Computed values

HSE06 on r2SCAN+rVV10 geometries gives wurtzite AlN with silicon substituted on 6.25% of cation sites and a compensating cation-vacancy concentration of 2.08% of cation sites ((0001)-oriented film at 0% biaxial strain, single Al44Si3N48 special quasirandom structure, lowest unconstrained polarization-switching path found for 48 formula units) (remark: not checked against measurements) a transition-state energy for polarization switching, relative to the initial polar state of 68.4 meV per formula unit.